Calculated properties

| crystal | case | theory | remark | quadrupole coupling C_Q of ¹⁷O [MHz] |
|---|---|---|---|---|
| InGaZnO₄ in the amorphous state | O atom (bonded to 2 Ga and 1 Zn; 2.78 Å from the defect) at an O vacancy (charge +2; the missing O was bonded to 1 Ga and 2 Zn; nearest metals Zn at 2.0 Å, Zn at 2.0 Å, Ga at 2.6 Å, Ga at 2.9 Å and In at 3.7 Å) | HSE06 on r2SCAN geometries | such values missed their lab check; a learned potential made the glass; includes a lasting rearrangement of the glass | 4.75 |